Computed values

Q: What does r²SCAN+rVV10 with HSE06 band edges give for Pt_{Zn} in ordered Mg₀.₅Zn₀.₅Se (space group P-4m2) (atomically ordered alloy)?
A: The lower limit of the stable charge states is -2 e.

Q: What does LAK + Landauer transport give for the (20-25)[1-210] STGB in hcp Hf (remark: the same calculation in r2SCAN missed its lab check; a lower structure may exist)?
A: The areal resistance is 1.57 fΩ m², the mean probability of electron backscattering at the interface is 46.0 % and the conductance per area from the Landauer formula is 0.2928 ×10¹⁵ S/m².

Task: estimate the HSE06-D3(BJ) on r²SCAN+rVV10 geometries result for one Se atom on freestanding h-BN monolayer with a V_B defect having its 3 rim sites occupied by substitutional O (remark: r2SCAN+rVV10 missed the one such barrier measured; bonds of the sheet break open; the atom probably desorbs more easily than it passes; partly strain, at r2SCAN+rVV10's lattice constant).
Answer: energy barrier for passing through the sheet from the landing site 3.65 eV

Q: What does optB88-vdW//rev-vdW-DF2 give for SiHCl₂* dissociation to SiCl₂* + H* at the (100) surface of rhodium (remark: the same calculation in rev-vdW-DF2 missed its lab check; the saddle is mainly another motion than the bond's breaking)?
A: The barrier height from the adsorbed reactant to the transition state is 0.11 eV.

Q: What does G0W0@ωB97X-D3(BJ)//ωB97X-D3(BJ) give for gaseous GaCl(AsH3) (name: (arsine)chlorogallium) (remark: not checked against measurements)?
A: The ionisation energy of occupied level 2, counted from the highest, degenerate levels grouped is 10.4 eV, the ionisation energy of occupied level 3, counted from the highest, degenerate levels grouped is 11.0 eV, the ionisation energy of occupied level 4, counted from the highest, degenerate levels grouped is 11.3 eV, the ionisation energy of occupied level 5, counted from the highest, degenerate levels grouped is 13.4 eV, the ionisation energy of occupied level 6, counted from the highest, degenerate levels grouped is 13.9 eV and the ionisation energy of occupied level 7, counted from the highest, degenerate levels grouped is 20.9 eV.

Q: What does rev-vdW-DF2 give for the band of the bend of OH bonded to two Al (2 modes per cell) at the reacting site after the step O-H* + O-SiMe2(NMe2)* → (O)2SiMe2* + HNMe2 (earlier: SiMe2(NMe2)2 binds at O-H and loses NMe2 as HNMe2) on hydroxylated α-Al₂O₃(0001) surface with 15.3 bridging OH groups per nm² (1.4 nm² surface cell) (remark: not checked against measurements; the product may have lower forms; less sure, as it couples to atoms that were held)?
A: The absolute IR intensity A per cell (E-field perpendicular to the surface) is 2.0 km/mol.

Task: estimate the RPBE//rev-vdW-DF2 result for dissociation of adsorbed Si₂H₆ into SiH₃SiH₂* and H* on the Ni/Si-terminated (111) surface of NiSi at an EtCp precoverage of 1.9 nm⁻² (supercell area of 1.54 nm²) (remark: any barrier to entering the layer is left out).
Answer: transition-state energy relative to the gas-phase reactant 0.56 eV

Task: estimate the ωB97M-V/SMD//B3LYP-D4 result for the joint attack of HF and H₃O⁺ on SiF₃-OGa(OH)₂(H₂O) (a cluster representing gallium silicate) that breaks the Si–O bond in water (explicit solvation by 3 extra waters, 1 molar etchant in preassociated form, associative channel) (remark: this method missed its lab check; includes the metal's uptake of water; the metal may hold too few waters; forms with a further bridge, which can be much lower, were left out).
Answer: Gibbs free energy of the reactant complex relative to the separated reactants at 25 °C -53.3 kJ/mol, activation free energy from the separated reactants to the first transition state (Si–F bond formation) at 25 °C -36.4 kJ/mol, free-energy difference at 25 °C (first intermediate, an adduct, minus separated reactants) -58.1 kJ/mol, relative Gibbs energy of TS2 (2 H transfers, 25 °C, separated reactants = 0) -30.7 kJ/mol, second-intermediate free energy referenced to the free reactants (adduct, 25 °C) -47.8 kJ/mol and free energy of the third transition state (Si–O bond forming, hydrogen transfer) with respect to the isolated reactants at 25 °C -33.2 kJ/mol